Computed values

Within GGA-PBEsol, the (110) surface of L10 NiFe in P4/mmm (10.5 Å film) is found to have a mean nearest-neighbour (NN) spacing of 2.448 angstrom, a z_max − z_min of the slab's atomic positions of 8.714 angstrom and a shortest nearest-neighbor distance of 2.426 angstrom.
Within GGA-PBEsol, a NiAs-type CrTe(10-10) slab (10.5 Å film) is found to have a mean nearest-neighbour (NN) spacing of 2.772 angstrom, a z_max − z_min of the slab's atomic positions of 9.411 angstrom and a shortest nearest-neighbor distance of 2.760 angstrom.
Within r²SCAN, the (110) surface of ThSiO4 in I41/amd (7.6 Å film) is found to have a mean nearest-neighbour (NN) spacing of 1.754 angstrom, a z_max − z_min of the slab's atomic positions of 6.864 angstrom and a shortest nearest-neighbor distance of 1.628 angstrom.
The (110) surface of Ba2AgSb in Fm-3m (5.8 Å film) was studied in GGA-PBEsol, where its mean nearest-neighbour (NN) spacing equals 3.354 angstrom, its z_max − z_min of the slab's atomic positions equals 2.920 angstrom and its shortest nearest-neighbor distance equals 3.320 angstrom.
The (100) surface of Li2ScInO4 in I-4m2 (4.2 Å film) was studied in GGA-PBEsol, where its mean nearest-neighbour (NN) spacing equals 2.091 angstrom, its z_max − z_min of the slab's atomic positions equals 2.396 angstrom and its shortest nearest-neighbor distance equals 1.986 angstrom.
a SrCO3(110) slab in Pnma (8.4 Å film) was studied in GGA-PBE, where its mean nearest-neighbour (NN) spacing equals 1.524 angstrom, its z_max − z_min of the slab's atomic positions equals 8.143 angstrom and its shortest nearest-neighbor distance equals 1.276 angstrom.
Within GGA-PBE, an ordered W0.5Mo0.5(100) slab in Cmmm (9.5 Å film) is found to have a mean nearest-neighbour (NN) spacing of 2.662 angstrom, a z_max − z_min of the slab's atomic positions of 7.638 angstrom and a shortest nearest-neighbor distance of 2.630 angstrom.
Within DFT-LDA, a CuPt-ordered GaP0.5As0.5(11-20) slab (9.7 Å film) is found to have a mean nearest-neighbour (NN) spacing of 2.342 angstrom, a z_max − z_min of the slab's atomic positions of 8.387 angstrom and a shortest nearest-neighbor distance of 2.298 angstrom.
a Ba2PCl(11-20) slab in R-3m (9.2 Å film) was studied in r²SCAN, where its mean nearest-neighbour (NN) spacing equals 3.075 angstrom, its z_max − z_min of the slab's atomic positions equals 6.740 angstrom and its shortest nearest-neighbor distance equals 3.044 angstrom.
Within GGA-PBEsol, the (001) surface of Fe in Fm-3m (5.5 Å film) is found to have a mean nearest-neighbour (NN) spacing of 2.406 angstrom, a z_max − z_min of the slab's atomic positions of 3.834 angstrom and a shortest nearest-neighbor distance of 2.406 angstrom.
a VWO4(100) slab in Cmmm (6.6 Å film) was studied in GGA-PBEsol (remark: not the ground state), where its mean nearest-neighbour (NN) spacing equals 1.854 angstrom, its z_max − z_min of the slab's atomic positions equals 6.270 angstrom and its shortest nearest-neighbor distance equals 1.742 angstrom.
an ordered Ta0.5Nb0.5C(11-20) slab in P-6m2 (4.6 Å film) was studied in GGA-PBE, where its mean nearest-neighbour (NN) spacing equals 2.108 angstrom, its z_max − z_min of the slab's atomic positions equals 2.821 angstrom and its shortest nearest-neighbor distance equals 2.051 angstrom.
Within GGA-PBE, an ordered Hf0.5Zr0.5Ge(100) slab in Pmmn (7.9 Å film) is found to have a mean nearest-neighbour (NN) spacing of 2.728 angstrom, a z_max − z_min of the slab's atomic positions of 6.250 angstrom and a shortest nearest-neighbor distance of 2.698 angstrom.
Within r²SCAN, a CaB6(110) slab in Pm-3m (14.6 Å film) is found to have a mean nearest-neighbour (NN) spacing of 1.856 angstrom, a z_max − z_min of the slab's atomic positions of 13.42 angstrom and a shortest nearest-neighbor distance of 1.635 angstrom.
a Ru2LaSi2(101) slab in I4/mmm (11.7 Å film) was studied in GGA-PBE, where its mean nearest-neighbour (NN) spacing equals 2.535 angstrom, its z_max − z_min of the slab's atomic positions equals 10.49 angstrom and its shortest nearest-neighbor distance equals 2.341 angstrom.
A two-dimensional (2D) nanosheet of ordered Zr0.75Ti0.25Se2 in Pmm2 (1 layer) was studied in PBE+D3(BJ), where its mean nearest-neighbour (NN) spacing equals 2.558 angstrom, its thickness d from the bottommost to the topmost atom equals 6.101 angstrom, its unit-cell parameter a equals 3.700 angstrom and its cell parameter along the b axis equals 10.51 angstrom.
a Cs2O(11-20) slab in R-3m (6.4 Å film) was studied in GGA-PBE, where its mean nearest-neighbour (NN) spacing equals 2.645 angstrom, its z_max − z_min of the slab's atomic positions equals 4.470 angstrom and its shortest nearest-neighbor distance equals 2.551 angstrom.
a CuAl(110) slab in P4/mmm (9.8 Å film) was studied in GGA-PBEsol, where its mean nearest-neighbour (NN) spacing equals 2.561 angstrom, its z_max − z_min of the slab's atomic positions equals 8.155 angstrom and its shortest nearest-neighbor distance equals 2.511 angstrom.
A (100) film of BaSi (about 8 Å thick, with Sr for the outermost Ba) was studied in GGA-PBE, where its mean nearest-neighbour (NN) spacing equals 2.885 angstrom, its thickness d from the bottommost to the topmost atom equals 4.682 angstrom and its nearest-neighbour distance from a substitution site to the rest of the slab equals 3.278 angstrom.
a Rb2SbBr6(111) slab in Fm-3m (6.1 Å film) was studied in GGA-PBEsol, where its mean nearest-neighbour (NN) spacing equals 2.867 angstrom, its z_max − z_min of the slab's atomic positions equals 3.058 angstrom and its shortest nearest-neighbor distance equals 2.689 angstrom.
Within GGA-PBEsol, a RuMg3C4(100) slab in Immm (8.5 Å film) is found to have a mean nearest-neighbour (NN) spacing of 1.799 angstrom, a z_max − z_min of the slab's atomic positions of 6.905 angstrom and a shortest nearest-neighbor distance of 1.303 angstrom.
a GaAuLi2(110) slab in F-43m (6.5 Å film) was studied in GGA-PBEsol, where its mean nearest-neighbour (NN) spacing equals 2.590 angstrom, its z_max − z_min of the slab's atomic positions equals 4.706 angstrom and its shortest nearest-neighbor distance equals 2.503 angstrom.
A two-dimensional (2D) nanosheet of PtSeTe in P3m1 (2 layers) was studied in PBE+D3(BJ), where its mean nearest-neighbour (NN) spacing equals 2.600 angstrom, its thickness d from the bottommost to the topmost atom equals 7.712 angstrom and its mean interlayer d-spacing equals 5.002 angstrom.
The (11-20) surface of nickeline (NiAs) in P63/mmc (11.0 Å film) was studied in GGA-PBE, where its mean nearest-neighbour (NN) spacing equals 2.381 angstrom, its z_max − z_min of the slab's atomic positions equals 9.250 angstrom and its shortest nearest-neighbor distance equals 2.308 angstrom.